Computed values

Ca2Pd3Bi (space group R-3m) / DFT-r2SCAN / formation energy -0.69 eV per atom
Ca2SiTe4 (space group Cmmm) / PBEsol+D3(BJ) (remark: doubtful: it includes the strain energy of another functional's geometry) / formation energy -0.75 eV per atom
AgBSe2 (space group P-1) / rVV10 / formation energy 0.03 eV per atom
Ca3Pt4Ga2 intermetallic (space group C2/m) / TM (remark: doubtful: it includes the strain energy of another functional's geometry) / formation energy -0.76 eV per atom
WMoS2Te2 (space group P2/m) / DFT (LDA) (remark: doubtful: it includes the strain energy of another functional's geometry) / formation energy -0.56 eV per atom
Pd8Zn3 (space group C2/m) / DFT-PBEsol / formation energy -0.34 eV per atom
VPt12Zn3 (space group P4/mmm) / DFT-r2SCAN / formation energy -0.43 eV per atom
aluminum vanadium oxide (Al2VO5) (space group Cmcm) / DFT-HSE06 (remark: doubtful: it includes the strain energy of another functional's geometry) / formation energy -2.92 eV per atom
strontium magnesium copper fluoride (SrMgCuF8) (space group Cm) / DFT-PBEsol / formation energy -2.41 eV per atom
Al8P5Bi3 (space group Pm) / DFT-PBEsol / formation energy -0.24 eV per atom
ordered Si0.5Ge0.4Sn0.1 (space group C2) / PET-MAD-S 1.6 (machine-learned potential) / formation energy 0.04 eV per atom
Nb5W4 intermetallic (space group I4/mmm) / DFT-HSE06 (remark: doubtful: it includes the strain energy of another functional's geometry) / formation energy -0.04 eV per atom
In3LaY2Ga3 intermetallic (space group Amm2) / DFT-PBEsol / formation energy -0.57 eV per atom
calcium nickel manganese oxide (Ca3NiMnO6) (space group R-3c) / DFT-PBEsol (remark: not the ground state) / formation energy -2.35 eV per atom
Ni3In4 (space group C2/m) / DFT-r2SCAN / formation energy -0.13 eV per atom
YPd3Au4 intermetallic (space group Immm) / r2SCAN+SOC / formation energy -0.50 eV per atom
lanthanum indium germanide (La3In2Ge) (space group P-3m1) / DFT-PBEsol / formation energy -0.60 eV per atom
TiTa intermetallic (space group P4/mmm) / DFT-HSE06 (remark: doubtful: it includes the strain energy of another functional's geometry) / formation energy 0.12 eV per atom
Sr2ZnO2I2 (space group I4/mmm), sheet, 1 layer / r2SCAN+D4 (remark: doubtful: it includes the strain energy of another functional's geometry) / formation energy -2.27 eV per atom
Ga3BN4 (space group P-43m) / rSCAN (remark: doubtful: it includes the strain energy of another functional's geometry) / formation energy -0.57 eV per atom
ordered Hf0.8Zr0.2C (space group I4/mmm) / PET-OMat-S (machine-learned potential) / formation energy -0.99 eV per atom
CaMg3Zn intermetallic (space group P21/m) / BEEF-vdW (remark: doubtful: it includes the strain energy of another functional's geometry) / formation energy -0.11 eV per atom
MgZrRhIn intermetallic (space group F-43m) / PET-MAD-S 1.6 (machine-learned potential) / formation energy -0.48 eV per atom
tin selenide (Sn2Se3) (space group R-3m), sheet, layer count 1 / PBEsol+D3(BJ) / formation energy -0.33 eV per atom
Al3B2As5 (space group Imm2) / DFT-PBEsol / formation energy -0.13 eV per atom
YTiCu2Pd4 (space group Pmm2) / SevenNet-l3i5 (machine-learned potential) (remark: doubtful: it relaxed to a cell whose proportions differ from the given one's by over 8%) / formation energy -0.57 eV per atom
platinum nickel oxide (Pt3NiO8) (space group R-3m), sheet, layer count 1 / DFT-HSE06 (remark: doubtful: it includes the strain energy of another functional's geometry) / formation energy -0.49 eV per atom
iridium ruthenium oxide (Ir3RuO8) (space group R-3) / MACE-MPA-0 (machine-learned potential) / formation energy -0.90 eV per atom
HfPtGe (space group P-62m) / DFT-PBEsol / formation energy -0.91 eV per atom
strontium indium nitride (SrIn2N2) (space group P63/mmc) / DFT-r2SCAN / formation energy -0.46 eV per atom
LaCoRhPt3 intermetallic (space group Imma) / DFT-HSE06 (remark: not the ground state) / formation energy -0.79 eV per atom
Ag5Cu4 intermetallic (space group Fmm2) / SCAN+rVV10 (remark: doubtful: it includes the strain energy of another functional's geometry) / formation energy 0.09 eV per atom